Crystal  Space group  Case  Method  Remark  Result
a-In–Ga–Zn–O with cation ratio In:Ga:Zn = 1:1:2  -  O atom (neighbours Zn at 1.94 Å (which has 4 O), Zn at 2.02 Å (4 O), Zn at 2.05 Å (4 O), In at 2.14 Å (6 O)), no defects, quench #4, broadening = 1 eV, energy calibrated to expt. ZnO peak  r²SCAN with a full core hole  not checked against measurements; a learned potential made the glass  O K-edge absorption cross section at the 1st of 3 peaks 1.33 Mb; O K-edge XANES peak height (absolute cross section, 2nd of 3 peaks) 0.68 Mb; O K-edge NEXAFS cross section at the 3rd of 3 maxima 0.61 Mb
rutile-type TiO2–SiO2 superlattice with (001) interfaces  -  7/1 cation-plane stacking, stress-free, C2/m symmetry, parent rutile axes (a ≤ b)  GGA-PBEsol  the same calculation in r2SCAN+rVV10 missed its lab check; undoped rutile TiO2 comes out much too soft  soft phonon frequency for polarization along a 76 cm-1; soft TO mode frequency for E ∥ b 76 cm-1; soft-mode frequency ω_s in the c direction 112 cm-1; relative contribution of the soft mode to the lattice dielectric constant along a 0.12; fraction of the b-axis ionic permittivity due to the soft mode 0.12; fraction of the c-axis ionic permittivity due to the soft mode 0.58
oxygen vacancy in amorphous In–Ga–Zn–O (In:Ga:Zn = 4:2:3)  -  structure 3, 168 atoms per cell  HISS + transition-state theory with r²SCAN prefactors  a learned potential made the glass; not checked against measurements; corrected for the glass's own relaxation  diffusion activation energy of the defect (charge state +2, 100–400 °C) 1.78 eV; lg(D_0 / cm² s⁻¹), charge state +2, Arrhenius fit over 100–400 °C -0.8
wurtzite Al0.67Sc0.33N with B on 8.33% of the cation sites  -  (0001) film at +1% biaxial strain, one quasi-random Al28Sc16B4N48 cell  GGA-PBEsol  the same calculation in r2SCAN+rVV10 missed its lab check  ε∞ (E ⊥ c) 5.61; ε_∞,∥ 5.95
oxygen vacancy (V_O) close to the interface between amorphous Al2O3 and amorphous In3GaZn2O8  -  1.3 Å into the amorphous In3GaZn2O8 from interface 1, total charge 0, reaction: the O vacancy + H2 → 2 H on its cations  r²SCAN + harmonic transition-state theory  one path at one site in one model; only H's modes are counted, with one too many at the saddle; no tunnelling; not checked against measurements  factor by which the forward reaction is faster with hydrogen than with deuterium at 125 °C 2.3; factor by which the forward reaction is faster with hydrogen than with deuterium at 400 °C 1.8; H/D KIE for the reverse step at 125 °C 1.4; H/D KIE for the reverse step at 400 °C 1.1
pseudomorphic W on bare WC(0001), ending in W  -  -  RPBE  the same calculation in r2SCAN+rVV10 missed its lab check on wetting  film growth energy per atom for ML 1 with unstrained bulk metal as the reference (negative sign = wetting) 0.54 eV; formation energy per atom of monolayer 2 relative to the unstrained bulk metal 0.16 eV; formation energy per atom of monolayer 3 relative to the unstrained bulk metal 0.32 eV; formation energy of the first monolayer per unit area, from the bulk metal and the bare substrate 1.18 J/m^2; first-layer binding energy per atom with respect to isolated gas-phase atoms (positive if bound) 7.12 eV
a-In–Ga–Zn–O with cation ratio In:Ga:Zn = 2:2:1  -  O atom (neighbours Ga at 1.88 Å (which has 5 O), In at 2.09 Å (5 O), In at 2.23 Å (6 O)), no defects, quench #1, broadening = 1 eV, energy calibrated to expt. ZnO peak  LAK with a full core hole on r²SCAN geometries  such values missed their lab check; a learned potential made the glass  E_onset (O K-edge, σ = 0.25 Mb) 531.57 eV; intensity-weighted mean energy of the O K-edge absorption (528–548 eV) 538.48 eV; X-ray absorption peak energy E_p (O K edge, 1st of 2 peaks) 534.3 eV; E_peak (O K-edge XAS, 2nd of 2 peaks) 536.1 eV
the gas-phase dissociative electron attachment e⁻ + CF3CHFCHF2 → CHF2CHF⁻ (as loosely held pieces) + CF3  -  parent molecule: 1,1,1,2,3,3-hexafluoropropane  r²SCAN-D4//ωB97X-D3(BJ)  not checked against measurements  0 K thermochemical limit for the reaction 2.01 eV
Pt2Al3  No. 164  Pt_Al–V_Al defect complex  RPBE  the same calculation in r2SCAN missed its lab check on diffusion in compounds; its lowest form is 2 × Al vacancy plus Pt interstitial  effective formation energy at 300 °C and exact stoichiometry 3.66 eV
a-In–Ga–Zn–O with cation ratio In:Ga:Zn = 5:1:3  -  Zn atom (bonded to 4 O at 1.90 to 1.99 Å), sample 1, generated by quenching, no defect introduced  r²SCAN with semicore states  such values missed their lab check; a learned potential made the glass  zinc-67 quadrupolar coupling C_Q -15.9 MHz
O-site vacancy in the amorphous phase of Ga2O3  -  mean of the samples  HSE06 + transition-state theory with r²SCAN prefactors  a learned potential made the glass; not checked against measurements  base-10 logarithm of the defect diffusivity in cm²/s at 100 °C, Fermi energy at the conduction band edge, with trapping at charge 0 -32.5; base-10 logarithm of the defect diffusivity in cm²/s at 200 °C, Fermi energy at the conduction band edge, with trapping at charge 0 -25.8; base-10 logarithm of the defect diffusivity in cm²/s at 300 °C, Fermi energy at the conduction band edge, with trapping at charge 0 -21.4; base-10 logarithm of the defect diffusivity in cm²/s at 400 °C, Fermi energy at the conduction band edge, with trapping at charge 0 -18.3
hexagonal gallium nitride  -  As incorporated on the N sublattice, charge +1, spin 1/2, about C1 symmetry, nucleus: Ga with 3 N at 1.90 to 1.91 Å and 1 As at 2.36 Å, 2.36 Å from the atom with the most spin  HSE  the isotropic part lacks core polarization  Fermi contact term for ⁶⁹Ga -108 MHz; axial hyperfine coupling constant b of ⁶⁹Ga (with A∥ = a + 2b) 35.2 MHz
HfO2 (Pca2₁)  -  (001) film, -3% epitaxial strain  r²SCAN+rVV10  -  mean atomic charge of Hf from Bader analysis 2.72 e; mean atomic charge of O from Bader analysis -1.36 e
gaseous Ga(EtCp)  -  -  PBE0-D3(BJ)  -  shortest Ga-C bond length (center to ligand) 2.406 Å; d_max(Ga-C), center to ligand 2.426 Å; q_IAO of the central Ga 0.26 e; q_Bader(Ga), central atom 0.49 e
vapor-phase AsO(OH) splitting into neutral AsO and OH fragments  -  -  r²SCAN-D4//ωB97X-D3(BJ)  not checked against measurements  bond dissociation energy (BDE) at 0 K 3.90 eV
Si–N scission of a water-solvated silicon nitride cluster (Si(NHSiH3)2F-NHSiH3) by H3PO4 in combination with the H3O⁺ cation  -  associative route in 1 M pre-associated etchant with 3 extra explicit solvent waters, an alternative to the lowest-lying route located  ωB97M-V/C-PCM//B3LYP-D4  this method missed its lab check; ωB97M-V's Si-N barriers are far below those from measured etch rates  free energy of activation ΔG_act (25 °C, max. rise from reactants or any prior minimum) 37.0 kJ/mol
wz-Al0.75Sc0.25N with a cation-site Y concentration of 12.5%  -  no applied stress, one SQS realization with cell contents Al30Sc12Y6N48  r²SCAN+rVV10  -  ρ 3.679 g/cc; ω_eff,⊥ of the polar phonons (⊥ c) 576 cm-1; effective polar phonon frequency for E ∥ c 454 cm-1
single Mg atom on freestanding graphene with a double vacancy  -  -  r²SCAN+rVV10  not checked against measurements; a trap on the path costs more to leave; leaving the opening costs more  activation energy for penetration of the sheet from the site where it lands 0.14 eV
reaction Rh(hfac)* + O* → Rh* + CF3C(O)2CHC(CF3)O* on Rh(211)  -  hfac: hexafluoroacetylacetonate  RPBE//rev-vdW-DF2  this method puts whole depositions too far uphill  reaction energy at infinite separation of the adsorbed species 1.54 eV
hydroxylated α-cristobalite SiO2(101) (single silanols, 4.9 OH/nm²)  -  band of the antisymmetric deformation of CH3 bonded to N (mixed with the antisymmetric deformation of CH3 bonded to C; 4 modes per cell) at the reacting site after the step O-H* + Mo(NtBu)2(NMe2)2 → O-Mo(NtBu)2(NMe2)* + HNMe2, slab model with a cell area of 1.6 nm²  rev-vdW-DF2  not checked against measurements; the product may have lower forms  IR band intensity per simulation cell (electric field along the surface normal) 7.4 km/mol
B- and P-doped silica glass with B:P:Si = 3:2:14 (simulated as Si28B6P4O75)  -  reaction P-O + H2 → P-H + H-O of one molecule with one P-O bond, one representative bond, r = 1.56 Å, attacked atom P (neighbors O ×4), leaving atom O (neighbors P ×1, Si ×1, bond angle 147°)  rev-vdW-DF2 on r²SCAN+rVV10 geometries  barely checked against measurements; the glass is a bond-switching model; probably about 0.2 eV too low, to judge by coupled cluster on molecules; the highest of 2 saddles; the H passes by way of another atom; a higher saddle may lie on the way  reaction barrier measured from the free molecule and the empty glass 2.19 eV; reaction barrier measured from the molecule's most stable state beside the bond 2.32 eV
Ru in place of one Si atom 4.2 Å below the Si-terminated TaSi2(10-12) surface  -  -  BEEF-vdW on rescaled rev-vdW-DF2 geometries  the same calculation in rev-vdW-DF2 missed its lab check on pure metals  E_sub (Ru replacing Si, solid Ru and Si as references) 1.63 eV
fluorite-type cobalt disilicide  No. 225  S incorporated on the Co sublattice  GGA-PBEsol  not checked against measurements  principal value of the isotropic elastic dipole tensor, P (positive = expansive) 10.7 eV
antiparallel bilayer of GaSe-type AlTe on InSe in AbbA AccA stacking  -  anion positions in capital letters, lowest plane first, strained to remove the lattice mismatch  optB86b-vdW  not checked against measurements  potential step (top vacuum minus bottom vacuum) 112.1 mV
wurtzite GaN with Gd on 16.7% of the cation sites  -  (0001) film at +3% biaxial strain, one quasi-random Ga40Gd8N48 cell  r²SCAN+rVV10  not checked against measurements  unit-cell parameter a 3.389 Å; c 5.147 Å
tetragonal (P42/nmc) Hf0.5Zr0.5O2 with uncompensated vacancies on 1.56% of the O sites  -  clamped to the polar phase's (001) plane at 0% biaxial strain, in its own lowest orientation, one quasi-random Hf16Zr16O63 cell  r²SCAN  the same calculation in r2SCAN+rVV10 missed its lab check  mean static relative permittivity at constant strain 87.8; strain-clamped static relative permittivity normal to the film, fourfold axis perpendicular to the film normal 124.0; minimum principal static dielectric constant (clamped, constant strain) 17.5; second-largest principal static permittivity at constant strain 103.9; largest principal static dielectric constant at fixed strain 142.0
TiNiSi-type YPdAl  -  r²SCAN meta-GGA geometry, axes labelled c, a, b from longest to shortest  r²SCAN + spin-orbit coupling  -  Sharvin conductance per unit area through the (111) plane 0.405 ×10¹⁵ S/m²
Co/Si-terminated CoSi(100) with an adlayer of Cl atoms  -  periodic surface cell of 1.17 square nanometres  rev-vdW-DF2  not checked against measurements  mean energy of formation per adsorbate from Cl2(g) at 0.9 per nm² -2.03 eV; mean energy of formation per adsorbate from Cl2(g) at 3.4 per nm² -2.03 eV; mean energy of formation per adsorbate from Cl2(g) at 5.1 per nm² -2.01 eV; mean energy of formation per adsorbate from Cl2(g) at 6.0 per nm² -1.90 eV; mean energy of formation per adsorbate from Cl2(g) at 6.8 per nm² -1.82 eV
pair of neutral Cl and Pb atoms in vacuum  -  CM-frame energies, classical scattering off the repulsive wall of the lowest electronic state found  scalar-relativistic MP2  not checked against measurements; less sure, as one determinant describes the pair poorly  cross section for momentum transfer at an energy of 3000 eV 0.779 Å²
diamond-cubic Ge  Fd-3m  interstitial F next to interstitial H, in its lowest form at each charge  r²SCAN  -  lowest eigenvalue of the elastic dipole tensor in charge state 0 (positive for lattice expansion) 7.5 eV; intermediate principal elastic dipole component, charge 0 (sign convention: positive = expansive) 7.5 eV; largest principal value of the elastic dipole tensor in charge state 0 (positive for lattice expansion) 11.4 eV
nickel monoaluminide (NiAl)  No. 221  step along [010] on the Al-terminated (100) surface, (501) vicinal model, 14.3 Å terrace width, non-reconstructed one-layer step, energetically preferred edge termination in PBEsol halfway between the chemical potential limits, 8-coordinate Al as its lowest-coordinated atom, aluminum deficiency of 0.5 atoms per edge repeat referenced to crystal and terraces  r²SCAN+rVV10 on rescaled PBEsol geometries  this method missed its lab check; not converged with the slab's thickness or the k-mesh  ledge energy per edge period with μ at the mean of its pure-element bounds 51 meV; E_step per unit length (μ midway between the pure-element limits) 17.7 meV/Å; step energy per repeat unit under Ni-rich conditions (Δμ_Ni = 0 relative to elemental Ni) -294 meV; step energy per repeat unit under Al-rich conditions (Δμ_Al = 0 relative to elemental Al) 395 meV
rutile tin dioxide  -  In–H defect pair (In_Sn–H_i), charge state 0, C1 symmetry  RPBE at r²SCAN's lattice  -  H-O bond distance at the defect site 0.997 Å; H···O distance from the defect H atom to the nearest acceptor it points toward 1.873 Å